Formula, Case, Theory, Remark, Result
the aqueous cleavage of the Si-O bond of Si(OH)2F-OSi(OH)3 (a cluster model of SiO2) by water (helped by HF), "3 further explicit waters, etchant at 1 mol/L, an alternative to the lowest path found, associative path", r2SCAN-D4/SMD//B3LYP-D4, this method missed its lab check, Gibbs free energy barrier at 25 °C (largest rise from the reactants or any preceding minimum) 55.3 kJ/mol
baddeleyite-type HfO2, "vanadium atom occupying a Hf lattice site, charge 0, spin 1/2, about C1 symmetry, nucleus: Hf with 7 O at 2.03 to 2.26 Å, 3.19 Å from the atom with the most spin", DD-PBE0 on HSE06 geometries, -, spin density integrated over the atom's Voronoi cell 0.001 electrons
amorphous In-Ga oxide (In:Ga = 1:5), "O atom (bonded to 3 Ga; 2.81 Å from the defect) at an O vacancy holding one H (charge +1; as H on metal; the missing O was bonded to 3 Ga; nearest metals Ga at 1.5 Å, Ga at 1.9 Å, Ga at 3.4 Å, Ga at 3.6 Å and Ga at 3.6 Å)", r2SCAN meta-GGA, such values missed their lab check; a learned potential made the glass; includes a lasting rearrangement of the glass, NQCC C_Q for ¹⁷O 6.11 MHz; EFG asymmetry parameter η 0.05
"loss of one O atom from adsorbed HCOOH to the Mo(110) surface, leaving CHOH* and O*, at a CO precoverage of 7.1 per nm²", slab cell with a surface area of 1.12 nm², r2SCAN+rVV10//rev-vdW-DF2, not checked against measurements, ΔE of reaction with adsorbates at infinite separation -1.20 eV
a CuInP2S6-type monolayer of AgSbP2Se6, "relaxed from a polar start, dipole pointing down", HSE06 on r2SCAN+rVV10 geometries, not checked against measurements; it has no polar well, "VBM with respect to the top-side vacuum level (at 0.50 of the way from Γ to M) -5.888 eV; EC(K) − E_vac,top -3.834 eV"
2H-AlN, "Si_N defect, defects with charge +1 and 2 unpaired electrons, no phonon scattering by free carriers, mean over crystal directions", PBEsol (partly with r2SCAN force constants) + T-matrix and Boltzmann transport, "the same calculation in r2SCAN missed its lab check on dopants that give free carriers; the defect's scattering is probably a little low; leaves out scattering by the defect's spin or reorientation; from a small supercell, whose images affect the defect strongly; sensitive to a small gap between the defect's levels", lattice thermal conductivity at room temperature for a defect concentration of 1 × 10¹⁷ cm⁻³ 309 W/mK; κ_lat(300 K) at a defect concentration of 1×10¹⁸ cm⁻³ 282 W/mK; κL at room temperature with 1 × 10¹⁹ defects/cm³ 189 W/mK; κL at room temperature with 1 × 10²⁰ defects/cm³ 70.2 W/mK
gaseous Mn(SiH3)(CO)5, name: pentacarbonyl(silyl)manganese, G0W0@ωB97X-D3(BJ)//ωB97X-D3(BJ), not checked against measurements, "negative of the energy of occupied level 13 relative to vacuum, counted from the highest, degenerate levels grouped 19.2 eV; negative of the energy of occupied level 14 relative to vacuum, counted from the highest, degenerate levels grouped 20.2 eV; negative of the energy of occupied level 15 relative to vacuum, counted from the highest, degenerate levels grouped 35.1 eV"
amorphous InGaZnO_x (In/Ga/Zn molar ratio 1/3/6), "Ga atom (bonded to 4 O; 3.55 Å from the defect) at interstitial H (charge +1; as a hydroxyl; nearest metals Ga at 2.2 Å, Zn at 2.3 Å, Zn at 2.3 Å, Zn at 2.7 Å and Zn at 2.8 Å)", r2SCAN meta-GGA, such values missed their lab check; a learned potential made the glass; includes a lasting rearrangement of the glass, C_Q (e²qQ/h) of ⁷¹Ga 17.1 MHz; EFG asymmetry parameter η 0.39
the reaction CH3C* → CH2C* + H* on Rh(100), -, rev-vdW-DF2, -, C-H bond length in the transition state (breaking bond) 1.62 Å; modulus of the imaginary harmonic frequency of the transition structure on a rigid slab 813 cm^-1; net charge on the adsorbate at the saddle point (Bader partitioning) -0.33 e; ZPE correction to the forward barrier -0.13 eV
WS2, "recoiling W atom, 2H polytype, bonded to 6 S, 150-atom cell at 0 K, at r2SCAN+rVV10's lattice, kicked about 3° off the line of one of its bonds, towards that neighbour, 3° from pointing at a bonded neighbour, 130° from the c axis, on a line that passes 0.1 Å from the S atom 2.4 Å ahead", r2SCAN molecular dynamics, -, maximum displacement of the primary knock-on atom after a recoil of 29.7 eV 4.84 Å
amorphous InGaZnO_x (In/Ga/Zn molar ratio 1/4/1), "O atom (neighbours Ga at 1.84 Å (which has 4 O), Ga at 1.89 Å (4 O), Ga at 2.15 Å (3 O); 3.27 Å from the defect) at an O vacancy holding one H (charge -1; as H on metal; the missing O was bonded to 1 In and 2 Ga; nearest metals In at 1.7 Å, Ga at 1.9 Å, Ga at 1.9 Å, Ga at 3.2 Å and Ga at 3.6 Å)", r2SCAN ΔSCF, "not checked against measurements; a learned potential made the glass; metals trap two of the electrons, and in HSE06 such forms are almost never as stable as charge +1; without the cell's charged background, about 0.2 eV higher per unit of positive charge", O 1s core-level shift (CLS) from the mean O binding energy in the pristine film 0.01 eV
a-Al2O3 with F coverage of 7.2 nm⁻², "C atom (bonded to O and 2 C; one of 2 alike) of intact adsorbed hexafluoroacetylacetone (enol), coverage 0.90 × 10¹⁴ cm⁻²", r2SCAN on r2SCAN+rVV10 geometries, "one small patch, and a learned potential made the glass; the surface is metastable, as it has a lower form; less sure, as electrons probably drifted into a level that the hole pulls down", "C Bader charge (core-hole state, incl. hole charge) -0.26 e; adsorbate Bader electron gain in the core-hole state (overstates charge transfer) 0.27"